ωB97M-V//PBE0-D3(BJ) predicts that the gas-phase reaction SeCl(OH) → SeCl + OH (remark: not checked against measurements) has a bond dissociation enthalpy at 298 K of 267.9 kJ mol⁻¹, a ΔG (298 K, 1 bar) of 229 kJ mol⁻¹, a ΔG (500 K, 1 bar) of 202 kJ mol⁻¹ and a ΔG (700 K, 1 bar) of 175 kJ mol⁻¹.
ωB97M(2)//PBE0-D3(BJ) gives the gas-phase reaction WCl(OiPr)5 → WCl(OiPr)4 + OiPr (remark: not checked against measurements) a bond dissociation enthalpy at 298 K of 333.0 kJ mol⁻¹.
PBE0-D3(BJ) predicts that the gas-phase reaction NH2Cl → NHCl + H (remark: not checked against measurements) has a bond dissociation enthalpy at 298 K of 367.8 kJ mol⁻¹ and a ΔS_rxn at 298 K and 1 bar of 115 J/(mol K).
r2SCAN-D4//PBE0-D3(BJ) predicts that the gas-phase reaction NbOCl3 → NbOCl2 + Cl (remark: not checked against measurements) has a bond dissociation enthalpy at 298 K of 450.0 kJ mol⁻¹.
r2SCAN-D4//PBE0-D3(BJ) predicts that the gas-phase reaction Y(Me-amd)3 → Y(Me-amd)2 + Me-amd (Me-amd: N,N'-dimethylacetamidinato) (remark: not checked against measurements) has a bond dissociation enthalpy at 298 K of 446.5 kJ mol⁻¹.
CCSD(T)//PBE0-D3(BJ) gives the gas-phase reaction Se(CF3)Cl → SeCl + CF3 a bond dissociation enthalpy at 298 K of 246.6 kJ mol⁻¹.
PBE0-D3(BJ) predicts that the gas-phase reaction AlHMe2 → AlMe2 + H (remark: not checked against measurements) has a bond dissociation enthalpy at 298 K of 335.1 kJ mol⁻¹ and a ΔS_rxn at 298 K and 1 bar of 110 J/(mol K).
PBE0-D3(BJ) predicts that the gas-phase reaction Zn(acac)2(NMe3) → Zn(acac)2 + NMe3 (acac: acetylacetonato) (remark: not checked against measurements) has a bond dissociation enthalpy at 298 K of 43.2 kJ mol⁻¹ and a ΔS_rxn at 298 K and 1 bar of 145 J/(mol K).
ωB97M(2)//PBE0-D3(BJ) predicts that the gas-phase reaction InMe(NMe2)2 → InMe(NMe2) + NMe2 (remark: not checked against measurements) has a bond dissociation enthalpy at 298 K of 249.0 kJ mol⁻¹.
PBE0-D3(BJ) predicts that the gas-phase reaction Ba(triaz)2 → Ba(triaz) + triaz (triaz: 1,3-diisopropyltriazenido) (remark: not checked against measurements) has a bond dissociation enthalpy at 298 K of 369.9 kJ mol⁻¹ and a ΔS_rxn at 298 K and 1 bar of 223 J/(mol K).
PBE0-D3(BJ) predicts that the gas-phase reaction MoEt4 → MoEt3 + Et has a bond dissociation enthalpy at 298 K of 238.7 kJ mol⁻¹ and a ΔS_rxn at 298 K and 1 bar of 200 J/(mol K).
PBE0-D3(BJ) gives the gas-phase reaction CoCp(CO)(CNMe) → CoCp(CNMe) + CO (CNMe: methyl isocyanide) (remark: this method missed its lab check) a bond dissociation enthalpy at 298 K of 131.7 kJ mol⁻¹ and a ΔS_rxn at 298 K and 1 bar of 159 J/(mol K).
PBE0-D3(BJ) gives the gas-phase reaction Zr(NMe2)4(OMe2) → Zr(NMe2)4 + Me2O (remark: not checked against measurements) a bond dissociation enthalpy at 298 K of 37.7 kJ mol⁻¹ and a ΔS_rxn at 298 K and 1 bar of 176 J/(mol K).
r2SCAN-D4//PBE0-D3(BJ) gives the gas-phase reaction SnH3F → SnH2F + H a bond dissociation enthalpy at 298 K of 301.7 kJ mol⁻¹.
ωB97M-V//PBE0-D3(BJ) predicts that the gas-phase reaction Zr(OH)3 → Zr(OH)2 + OH (remark: not checked against measurements; spin-contaminated; a ground state's spin is unsure) has a bond dissociation enthalpy at 298 K of 551.5 kJ mol⁻¹, a ΔG (298 K, 1 bar) of 515 kJ mol⁻¹, a ΔG (500 K, 1 bar) of 490 kJ mol⁻¹ and a ΔG (700 K, 1 bar) of 464 kJ mol⁻¹.
r2SCAN-D4//PBE0-D3(BJ) predicts that the gas-phase reaction MoF5(NHMe) → MoF5 + NHMe (remark: not checked against measurements) has a bond dissociation enthalpy at 298 K of 236.1 kJ mol⁻¹.
PBE0-D3(BJ) gives the gas-phase reaction ZnEt2(py) → ZnEt2 + pyridine (py: pyridine) (remark: not checked against measurements) a bond dissociation enthalpy at 298 K of 40.0 kJ mol⁻¹ and a ΔS_rxn at 298 K and 1 bar of 166 J/(mol K).
PBE0-D3(BJ) predicts that the gas-phase reaction SbI → Sb + I has a bond dissociation enthalpy at 298 K of 211.5 kJ mol⁻¹ and a ΔS_rxn at 298 K and 1 bar of 93 J/(mol K).
CCSD(T)//PBE0-D3(BJ) gives the gas-phase reaction GaBr3(PH3) → GaBr3 + PH3 a bond dissociation enthalpy at 298 K of 60.9 kJ mol⁻¹.
r2SCAN-D4//PBE0-D3(BJ) gives the gas-phase reaction HfF3Cl → HfF2Cl + F (remark: not checked against measurements) a bond dissociation enthalpy at 298 K of 661.8 kJ mol⁻¹.
r2SCAN-D4//PBE0-D3(BJ) gives the gas-phase reaction Si(NMe2)(OH)3 → Si(OH)3 + NMe2 (remark: not checked against measurements) a bond dissociation enthalpy at 298 K of 387.9 kJ mol⁻¹.
PBE0-D3(BJ) gives the gas-phase reaction NH2F → NHF + H (remark: not checked against measurements) a bond dissociation enthalpy at 298 K of 362.1 kJ mol⁻¹ and a ΔS_rxn at 298 K and 1 bar of 116 J/(mol K).
r2SCAN-D4//PBE0-D3(BJ) predicts that the gas-phase reaction SnCpCl3 → SnCl3 + Cp (remark: not checked against measurements) has a bond dissociation enthalpy at 298 K of 195.8 kJ mol⁻¹.
CCSD(T)//PBE0-D3(BJ) gives the gas-phase reaction BiH2(iPr) → BiH2 + iPr (remark: not checked against measurements) a bond dissociation enthalpy at 298 K of 186.2 kJ mol⁻¹.
ωB97M(2)//PBE0-D3(BJ) predicts that the gas-phase reaction GaEt3(NH3) → GaEt3 + NH3 (remark: this method missed its lab check) has a bond dissociation enthalpy at 298 K of 68.0 kJ mol⁻¹.
r2SCAN-D4//PBE0-D3(BJ) predicts that the gas-phase reaction P(vinyl)3 → P(vinyl)2 + vinyl (remark: not checked against measurements) has a bond dissociation enthalpy at 298 K of 273.6 kJ mol⁻¹.
PBE0-D3(BJ) gives the gas-phase reaction SnCl2(NH3) → SnCl2 + NH3 (remark: not checked against measurements) a bond dissociation enthalpy at 298 K of 90.7 kJ mol⁻¹ and a ΔS_rxn at 298 K and 1 bar of 131 J/(mol K).
PBE0-D3(BJ) gives the gas-phase reaction Ru(vtms)(CO)4 → Ru(vtms)(CO)3 + CO (vtms: vinyltrimethylsilane) (remark: this method missed its lab check) a bond dissociation enthalpy at 298 K of 132.3 kJ mol⁻¹ and a ΔS_rxn at 298 K and 1 bar of 145 J/(mol K).
ωB97M(2)//PBE0-D3(BJ) predicts that the gas-phase reaction Ga(NMe2)2 → Ga(NMe2) + NMe2 (remark: not checked against measurements) has a bond dissociation enthalpy at 298 K of 107.0 kJ mol⁻¹.
PBE0-D3(BJ) predicts that the gas-phase reaction VOF3 → VOF2 + F has a bond dissociation enthalpy at 298 K of 468.7 kJ mol⁻¹ and a ΔS_rxn at 298 K and 1 bar of 157 J/(mol K).
CCSD(T)//PBE0-D3(BJ) predicts that the gas-phase reaction WCl5(OSiMe3) → WCl5 + OSiMe3 (remark: not checked against measurements; spin-orbit coupling is treated only roughly) has a bond dissociation enthalpy at 298 K of 346.4 kJ mol⁻¹.
r2SCAN-D4//PBE0-D3(BJ) gives the gas-phase reaction Nb(tBu)F4 → NbF4 + tBu (remark: not checked against measurements) a bond dissociation enthalpy at 298 K of 190.7 kJ mol⁻¹.